DFT results

formula & symmetry & case & functional & remark & isotropic hfcc a(³¹P) [MHz] & anisotropic part of the ³¹P hyperfine tensor, (A∥ − a_iso)/2 [MHz] \\
\hline
zinc-blende GaP & F-43m & Ti on Ga's site, charge -1, spin 1, about Td symmetry, nucleus: P with 3 Ga at 2.33 Å and 1 Ti at 2.45 Å, 2.45 Å from the atom with the most spin, mean of 4 alike & PBEsol on HSE06 geometries & the isotropic part lacks core polarization; in a test radical the isotropic part was over 25% off the all-electron value & -41.3 & -1.63 \\
4H-SiC & P63mc & P on C's site next to P on Si's site, 4H polytype, charge +1, spin 1/2, on the hexagonal site of C and the quasi-cubic site of Si, about Cs symmetry, nucleus: P with 3 Si at 2.15 to 2.17 Å and 1 P at 2.20 Å, part of the defect, 2.2 Å from the atom with the most spin & r2SCAN on HSE06 geometries & this charge is never the stable one; the isotropic part lacks core polarization & 343 & 19.8 \\
zinc-blende InP & F-43m & pair made of a vacant In site and a P-on-In antisite defect (VIn–PIn), charge 0, spin 1/2, about Cs symmetry, nucleus: P with 4 In at 2.56 to 2.58 Å, 4.07 Å from the atom with the most spin, mean of 2 alike & r2SCAN on HSE06 geometries & a lower, rearranged state exists; the isotropic part lacks core polarization & 39.8 & 15.9 \\
zircon-type HfO4Si & - & pair made of a P substitutional on Si and a La substitutional on Hf (PSi–LaHf), charge -1, spin 1/2, about C1 symmetry, nucleus: P with 4 O at 1.58 to 1.68 Å, part of the defect and with the most spin & PBEsol on HSE06 geometries & this charge is never the stable one; the isotropic part lacks core polarization; in a test radical the isotropic part was over 25% off the all-electron value & 2602 & 118 \\
β-Si3N4 & P63/m & P on Si's site next to Ti on Si's site, charge 0, spin 1/2, about C1 symmetry, nucleus: P with 4 N at 1.58 to 1.67 Å, part of the defect, 3.01 Å from the atom with the most spin & r2SCAN on HSE06 geometries & the isotropic part lacks core polarization & 162 & 6.36 \\
zinc-blende Si0.5Ge0.5 & - & pair made of a Sb substitutional on Si and a P substitutional on Ge (SbSi–PGe), an ordered alloy, charge +1, spin 1/2, about C3v symmetry, nucleus: P with 3 Si at 2.29 Å and 1 Sb at 2.76 Å, part of the defect and with the most spin & PBEsol on HSE06 geometries & the isotropic part lacks core polarization; in a test radical the isotropic part was over 25% off the all-electron value & 409 & 62.3 \\